Calculations on Ti2AlC/InP(001) with r²SCAN with HSE06 band edges (remark: this method failed a lab check: a barrier's change between two contacts on one III–V crystal; this method failed a lab check: a barrier's change between two nitrides or other such compounds on Si or Ge) yield a φ_Bn of 0.189 eV and a φ_Bp of 1.15 eV.

Calculations on a film of wurtz-stannite Cu2MgSiS4(010) on orthorhombic SrV2O6(100) with r²SCAN+rVV10 with HSE06 band edges yield a barrier height for holes going from the film to the substrate of 2.93 eV and a barrier height for electrons going from the substrate to the film of 1.83 eV.